First-principles data

When La4Mg7Si6 in C2/m is calculated with DFT-r2SCAN, the average Bader charge of La is 1.37 e, the average Bader charge of Mg is 1.48 e and the average Bader charge of Si is -2.64 e.
When Cs<sub>2</sub>MnSiSe<sub>4</sub> in Fddd is calculated with r²SCAN+rVV10, the main component V<sub>zz</sub> of the EFG tensor at Cs is 8.24 ×10²¹ V/m², the EFG asymmetry parameter η at the Cs site is 0.49, the magnitude of C<sub>Q</sub>(Cs) is 0.683 MHz, the position of the highest-frequency peak in the cesium NQR spectrum is 0.143 MHz, the main component V<sub>zz</sub> of the EFG tensor at Mn is -1.92 ×10²¹ V/m² and the EFG asymmetry parameter η at the Mn site is 0.21.
We ran DFT-r2SCAN on ScGa<sub>2</sub>Al in P4/mmm and found that its bulk resistivity times mean free path along the axis where the product is largest is 11.8 ×10⁻¹⁶ Ω m².
When CaMg2In in Pmmn is calculated with DFT-r2SCAN, the σ<sub>abs</sub>/V for a small spherical nanoparticle in water at λ = 400–700 nm is 16 μm²/μm³ and the σ<sub>abs</sub>/V for a small spherical nanoparticle in water at λ = 700–1350 nm is 4.2 μm²/μm³.
We ran r²SCAN+rVV10 shifted to the HSE06 gap on AgInGa<sub>2</sub>Cl<sub>8</sub> in P-3 and found that its n(0) is 1.84, its high-frequency relative permittivity is 3.38, its index of refraction n for 589 nm light is 1.87, its birefringence in the long-wavelength limit is 0.005, its birefringence at 589 nm is 0.006 and its Abbe coefficient is 33.
When Ti<sub>5</sub>AlTe<sub>2</sub> in I4/mcm is calculated with DFT-r2SCAN, the Te 5p electron count per atom (filled states) is 4.3 and the DOS-weighted average of E − E<sub>F</sub> over occupied Te 5p states is -5.17 eV.
We ran DFT-r2SCAN on LaNiRu2Ga4 in R-3m and found that its volume per atom is 17 Å³/atom.
We ran DFT-r2SCAN on CoNi<sub>2</sub>InN in P4/mmm and found that its bulk modulus B is 198 GPa.
When Cs<sub>2</sub>InF<sub>6</sub> in P6<sub>3</sub>mc is calculated with DFT-r2SCAN, the magnetization M is 0.1 μB/atom.
When Ca<sub>3</sub>Cd<sub>3</sub>PdO<sub>8</sub> in R-3m is calculated with DFT-r2SCAN, the formation energy is -1.9 eV/atom.
When Mg<sub>2</sub>AgGa<sub>7</sub> in P-4m2 is calculated with DFT-r2SCAN, the spectral width of the hyperbolic regime is 0.00 eV and the average interband contribution to Im(ε) in the 800–2500 nm range is 44.
When MnNiCuIn in F-43m is calculated with DFT-r2SCAN, the g(E<sub>F</sub>) is 0.43 per eV per atom.
We ran DFT-HSE06 on Tl<sub>2</sub>CuSnS<sub>4</sub> in I-4 and found that its max. abs. magnetic moment per Cu atom (within atomic spheres) is 0.45 μB.
When NaZnSiO3(OH) in P212121 is calculated with DFT-r2SCAN, the bulk/shear modulus ratio is 2.18, the longitudinal wave velocity is 5.99 km/s, the shear sound velocity is 3.20 km/s, the Debye velocity is 3.57 km/s, the T<sub>D</sub> is 471 K and the minimum lattice thermal conductivity κ<sub>min</sub> is 1.4 W/(m K).
We ran DFT-r2SCAN on Li2CuCl3 in Imm2 and found that its E above hull is 22 meV per atom, its E<sub>coh</sub> is 3.38 eV/atom and its ρ<sub>calc</sub> is 2.55 g cm⁻³.
We ran DFT-r2SCAN on Rh2MnIn in P4/mmm and found that its average interband contribution to Im(ε) in the 800–2500 nm range is 24.
When CuPuCl<sub>6</sub> in C2/m is calculated with r²SCAN+rVV10 shifted to the HSE06 gap, the theoretical excess of the optical onset over the energy gap is 0.45 eV, the photon energy at which the direct absorption coefficient reaches 10 μm⁻¹ is 3.03 eV, the direct contribution to the absorption coefficient at 589 nm is 0.00 per μm and the ideal solar cell efficiency for a 0.5 μm thick absorber with direct absorption only is 5.7 %.
When Rb2IrCl4F2 in C2/m is calculated with r²SCAN+rVV10, the F 2p electron count per atom (filled states) is 5.6 and the mean energy of the filled fluorine 2p states measured from the valence band edge is -4.31 eV.
When LiCrV(PO4)2F2 in P1 is calculated with DFT-HSE06, the theoretical minimum vertical gap between the valence and conduction bands is 2.55 eV.
We ran DFT-r2SCAN on Rb<sub>3</sub>Ag<sub>2</sub>F<sub>6</sub> in I4/mmm and found that its imaginary part of the interband dielectric function at 3 eV is 0.02 and its imaginary part of the interband dielectric function at 5 eV is 0.31.
We ran r²SCAN+rVV10 on NaIn<sub>2</sub>PaBr<sub>8</sub> in P2/m and found that its Br 4p electron count per atom (filled states) is 5.3 and its mean energy of the filled bromine 4p states measured from the valence band edge is -3.07 eV.
We ran r²SCAN+rVV10 on BiSb<sub>3</sub>Te<sub>6</sub> in P2<sub>1</sub>/m and found that its average Bader charge of Bi is 0.76 e, its average Bader charge of Sb is 0.61 e and its average Bader charge of Te is -0.43 e.
When K<sub>2</sub>NaPuF<sub>8</sub> in I4/mmm is calculated with r²SCAN+U, the average Bader charge of K is 0.90 e, the average Bader charge of Na is 0.92 e, the average Bader charge of Pu is 2.98 e and the average Bader charge of F is -0.71 e.
When gallium(II) sulfide in R3m is calculated with r²SCAN+rVV10, the Ga 4s electron count per atom (filled states) is 1.0, the mean energy of the filled gallium 4s states measured from the valence band edge is -6.97 eV, the Ga 4p electron count per atom (filled states) is 1.8, the S 3p electron count per atom (filled states) is 4.5 and the mean energy of the filled sulfur 3p states measured from the valence band edge is -3.45 eV.
When BaAu2Te2S6 in P-1 is calculated with r²SCAN+rVV10 shifted to the HSE06 gap, the n(0) is 2.60, the high-frequency relative permittivity is 6.78, the index of refraction n for 589 nm light is 2.93, the birefringence in the long-wavelength limit is 0.292, the birefringence at 589 nm is 0.528 and the photon energy at which the direct absorption coefficient reaches 1 μm⁻¹ is 2.73 eV.
We ran DFT-r2SCAN on La8GaAl2 in C2/m and found that its elastic modulus c<sub>11</sub> is 48.0 GPa, its elastic modulus c<sub>12</sub> is 24.9 GPa, its elastic modulus c<sub>13</sub> is 30.2 GPa, its elastic modulus c<sub>22</sub> is 67.3 GPa, its elastic modulus c<sub>23</sub> is 36.8 GPa and its elastic modulus c<sub>33</sub> is 49.8 GPa.
When Ag<sub>6</sub>AlF<sub>8</sub> in P-3m1 is calculated with DFT-r2SCAN, the g(E<sub>F</sub>) is 0.093 per eV per atom.
When Rb<sub>6</sub>I<sub>2</sub>BrCl<sub>3</sub> in C2/m is calculated with r²SCAN+rVV10, the magnitude of C<sub>Q</sub>(Br) is 16.2 MHz and the position of the highest-frequency peak in the bromine NQR spectrum is 8.52 MHz.
When NaPaCl<sub>6</sub> in R-3 is calculated with r²SCAN + SOC, the magnitude of the valence-band spin splitting is 0.00 meV, the spin-splitting coefficient α<sub>VB</sub> is 0.00 eV Å, the spin splitting Δ<sub>CB</sub> is 0.00 meV and the conduction-band spin-splitting coefficient α is 0.00 eV Å.
When Pb<sub>3</sub>Se<sub>2</sub>At<sub>2</sub> in C2/m is calculated with r²SCAN+rVV10, the energy spacing of the two uppermost valence bands is 0.49 eV.
When OsSbSe in P21/c is calculated with r²SCAN shifted to the HSE06 gap, the n(0) is 3.85, the high-frequency relative permittivity is 14.8, the index of refraction n for 589 nm light is 5.07, the birefringence in the long-wavelength limit is 0.199, the birefringence at 589 nm is 0.937 and the photon energy at which the direct absorption coefficient reaches 1 μm⁻¹ is 1.93 eV.
We ran DFT-r2SCAN on Ba<sub>2</sub>Pd<sub>4</sub>SnSb<sub>3</sub> in P-4m2 and found that its volume per atom is 24 Å³/atom.